Simulation summary

Formula  Symmetry  Theory  Remark  Result
AgPtW2  Amm2, no. 38  r2SCAN+SOC  -  volume 15.8 Å³ per atom
La6N4SeS  C2/m  HISS  -  density of states within about 0.4 eV of the Fermi level 0.191 states/eV per atom
Zn4CdS3Se2  R3m, no. 160  MACE-MPA-0 (machine-learned potential)  without LO-TO splitting  highest zone-center phonon 309 cm⁻¹
Cd2ZnSe3  Imm2  r2SCAN  -  density 5.475 g/cm³; mean distance to the nearest neighbour 2.522 Å; lattice constant a 4.203 Å; lattice constant b 12.67 Å; lattice constant c 6.003 Å; mean distance from the Zn site to its 4 nearest neighbours 2.471 Å
NaVCl3  P63/mmc  r2SCAN  not the ground state  largest spin moment on one atom 2.601 μB
ordered In0.75Ga0.25Sb  Amm2, no. 38  r2SCAN  -  formation energy -0.22 eV per atom
Sc4S  R-3m, no. 166  r2SCAN+D3(BJ)  -  formation energy -0.83 eV per atom
In2Al3P5  I-4m2  GFN1-xTB (tight binding)  -  bulk modulus 69 GPa
Al7MgBa2  P-4m2, no. 115  r2SCAN  -  density 3.324 g/cm³; mean distance to the nearest neighbour 2.885 Å; lattice constant a 4.593 Å; lattice constant c 11.55 Å; mean distance from the Mg site to its 4 nearest neighbours 2.796 Å
BeZnGe2Sb3P  P1  evGW0@r2SCAN  -  calculated smallest direct gap 1.097 eV
YKFr2Cl6  Fm-3m, no. 225  r2SCAN  without LO-TO splitting  highest zone-center phonon 284 cm⁻¹
InHg2KSe4  I222, no. 23  PBEsol  -  calculated smallest direct gap 1.469 eV